{"compound": "orthorhombic cesium copper hafnium sulfide (CsCuHfS₃)", "space_group": "#63", "method": "r2SCAN", "net magnetic moment μ [μB per atom]": 0.00}
{"compound": "GaTiO3", "space_group": "C2", "method": "r²SCAN+U", "theoretical density [g cm⁻³]": 5.35, "formation energy ΔEcp relative to the most competing phases [meV/atom]": 98}
{"compound": "SnSi5", "space_group": "P3m1", "method": "r2SCAN", "theoretical density [g cm⁻³]": 3.34, "formation energy ΔEcp relative to the most competing phases [meV/atom]": 54, "cohesive energy per atom [eV per atom]": 4.38, "DOS at EF [per eV per atom]": 0.09}
{"compound": "monoclinic CuAsF₅", "space_group": "#9", "method": "r²SCAN+rVV10", "calculated minimum direct band gap [eV]": 1.56}
{"compound": "orthorhombic magnesium chromium tungsten oxide (MgCrW₂O₈)", "space_group": "#65", "method": "r²SCAN+U", "ΔHf [eV per atom]": -2.37}
{"compound": "LiMnCrO4", "space_group": "P3121", "method": "r²SCAN+U", "ΔHf [eV per atom]": -2.23}
{"compound": "hexagonal Cr5Si3", "space_group": "P63/mcm", "system": "(10-11) surface", "method": "r2SCAN", "workfunction [eV]": 4.27}
{"compound": "Ni2TiS4", "space_group": "P2/m", "method": "r2SCAN", "theoretical density [g cm⁻³]": 4.32, "formation energy ΔEcp relative to the most competing phases [meV/atom]": 37, "cohesive energy per atom [eV per atom]": 4.55, "DOS at EF [per eV per atom]": 0.04}
{"compound": "Tl4SnS3", "space_group": "Pna21", "method": "G0W0 with spin-orbit coupling", "calculated VBM–CBM gap [eV]": 1.20}
{"compound": "rhombohedral cadmium manganese tungsten oxide (CdMn₂WO₆)", "space_group": "#146", "method": "r²SCAN+U+rVV10", "incompressibility [GPa]": 147}
{"compound": "Cu3VO6", "space_group": "P-1", "method": "HSE06", "volume per atom [Å³ per atom]": 11.4}
{"compound": "rhombohedral vanadium molybdenum sulfide (V₂MoS₆)", "space_group": "#166", "method": "r²SCAN+rVV10", "ΔHf [eV per atom]": -0.92}
{"compound": "tetragonal thallium palladium titanium oxide (TlPd₂TiO₅)", "space_group": "#99", "method": "r2SCAN", "theoretical density [g cm⁻³]": 7.25, "formation energy ΔEcp relative to the most competing phases [meV/atom]": 313, "cohesive energy per atom [eV per atom]": 4.53, "DOS at EF [per eV per atom]": 0.37}
{"compound": "rhombohedral CaBe₄SiP₂", "space_group": "#166", "system": "(0001)-oriented surface", "method": "r2SCAN", "E_surf [J/m²]": 0.64}
{"compound": "tetragonal V-Mn-Fe compound V₄MnFe₃", "space_group": "#115", "method": "r2SCAN", "calculated VBM–CBM gap [eV]": 0.00}
{"compound": "orthorhombic barium gallium silicide (BaGa₅Si₃)", "space_group": "#57", "method": "r2SCAN", "net magnetic moment μ [μB per atom]": 0.00}
{"compound": "monoclinic mercury zinc indium selenide (HgZn₂In₄Se₉)", "space_group": "#5", "method": "r²SCAN+rVV10", "G [GPa]": 19, "elastic modulus [GPa]": 49}
{"compound": "orthorhombic barium bismuth copper fluoride (BaBiCuF₇)", "space_group": "#33", "method": "r2SCAN", "theoretical density [g cm⁻³]": 6.20, "formation energy ΔEcp relative to the most competing phases [meV/atom]": 52, "cohesive energy per atom [eV per atom]": 4.26}
{"compound": "monoclinic PAt₃O₄", "space_group": "#13", "method": "r²SCAN+rVV10", "ΔHf [eV per atom]": -1.13}
{"compound": "monoclinic manganese cobalt germanide (Mn₃Co₂Ge₅)", "space_group": "#12", "method": "r2SCAN", "ΔHf [eV per atom]": -0.07}
{"compound": "triclinic copper iridium oxide (Cu₃IrO₅)", "space_group": "#2", "method": "r2SCAN", "ΔHf [eV per atom]": -0.63}
{"compound": "tetragonal cobalt boride (Co₆B)", "space_group": "#127", "method": "r2SCAN", "volume per atom [Å³ per atom]": 9.9}
{"compound": "monoclinic zinc hafnium oxide (ZnHf₂O₅)", "space_group": "#9", "method": "HSE06", "calculated minimum direct band gap [eV]": 5.82, "calculated electronic band gap Eg with SOC included [eV]": 5.78}
{"compound": "trigonal iron cobalt beryllium silicide (FeCo₂Be₂Si)", "space_group": "#164", "method": "r2SCAN", "calculated VBM–CBM gap [eV]": 0.00}